{"formula": "MgZr2N3 (magnesium zirconium nitride)", "sg": "Pnma", "xc": "LDA", "N(E) within ~0.4 eV of EF [states/eV per atom]": 0.169}
{"formula": "CaLa2Pt2PdSn3 (010)", "sg": "Amm2", "case": "slab thickness = 13.1 Å", "xc": "HSE", "remark": "doubtful: it includes the strain energy of another functional's geometry", "surface energy γ [J/m^2]": 1.1}
{"formula": "Cs2As3", "sg": "Fmmm", "case": "Sn substituting for As (site 2 of 2), 1 in 18", "xc": "HSE", "ΔE_sub [eV]": 0.7}
{"formula": "Sc2GeTe", "sg": "P6_3/mmc", "case": "substitutional antimony impurity at the germanium site, substitution level 1/8", "xc": "r²SCAN", "lattice parameter a [Å]": 4.044, "c-axis lattice parameter [Å]": 13.42, "average nearest-neighbor distance at the 6-coordinate dopant site [Å]": 2.865, "lattice volume change on a per-atom basis [%]": 1.161}